First-principles data

At the r²SCAN level, the (10-11) surface of rhombohedral Cu2GaRuSc4 (space group R-3m) (terminated by half a layer of Ga over Sc) shows a Δz of surface Ga (positive away from the slab center) of -0.23 Å. According to r²SCAN+rVV10, the (110) surface of Na2Te (space group Fm-3m) (ending in half a plane of Na2Te over Na2Te) has a filled surface-state position with respect to the VB maximum of 0.25 eV and an average surface stress (fxx + fyy)/2 (positive in tension) of 0.1 N/m. At the r²SCAN level, a neutral missing Sr atom (v_Sr) in hexagonal N7Si4SrY (space group P63mc) (Sr-rich growth conditions) shows a formation energy before geometry optimization of 7.78 eV and a net moment change of 0.0 μ_B. According to r²SCAN, Bi2FeSbO8 (space group Cmmm) has an unsigned on-site spin magnetic moment (Fe, w/ SOC) of 3.71 μ_B. According to r²SCAN with HSE06 band edges, S on Cd's site in CdZn2S3 (space group Cc) has a (-/2-) level relative to the valence band maximum of 2.09 eV and a (-/2-) level's depth below the conduction band minimum of 0.73 eV. At the r²SCAN with HSE06 band edges level, Er on Mg's site in MgBeSe2 (space group I-42d) (remark: further charges may be stable) shows a ZPL (h⁺ capture at q = 0) of 3.09 eV, a reorganisation energy λ for hole capture by a centre of charge 0 of 0.23 eV, a mean phonon energy ħω for hole capture at q = 0 of 41 meV, a Huang–Rhys factor S (lower bound, hole capture, q = 0) of 5.7, a classical barrier for nonradiative hole capture in charge state 0 of 8.69 eV and an emission maximum assuming radiative hole capture by a center of charge 0 of 2.85 eV. According to r²SCAN with HSE06 band edges, a native Sb interstitial (Sb_i) in weberite-type Ca2O7Sb2 (remark: further charges may be stable) has a full width at half maximum of the emission band at 300 K for electron capture at charge +5 of 0.66 eV. According to r²SCAN+rVV10, the (01-18) surface of rhombohedral Sb2Se2Te (space group R-3m) (terminated by Se over Sb) has a filled surface-state position with respect to the VB maximum of 0.10 eV and an average surface stress (fxx + fyy)/2 (positive in tension) of 0.2 N/m. At the r²SCAN level, a neutral missing F atom (v_F) in monoclinic F4ScTl (space group C2/c) (Wyckoff site 8f, x = 0.11, y = 0.38, z = 0.93, F-rich chemical potential) shows a defect formation enthalpy ΔHf of 5.8 eV. At the r²SCAN+rVV10 with HSE06 band edges level, a Ba-on-K substitution (Ba_K) in monoclinic K2S2SeTh (space group C2/m) (Wyck. 2d, x/a = 0, y/b = 0.5, z/c = 0.5) (remark: further charges may be stable) shows a no. of unpaired electrons for defect charge +1 of 0.00 and a no. of unpaired electrons for defect charge 0 of 1. According to r²SCAN+rVV10, a randomly substituted solid solution of GexAg1−xS (x = 0.875) (space group Pnma) has a mean first-shell distance R for Ge–S pairs of 2.40 Å and a mean first-shell distance R for Ag–S pairs of 2.64 Å. According to r²SCAN, the (120) surface of LiB6C (space group Amm2) (ending in LiB over 2 B) has an average surface stress (fxx + fyy)/2 (positive in tension) of 0.2 N/m.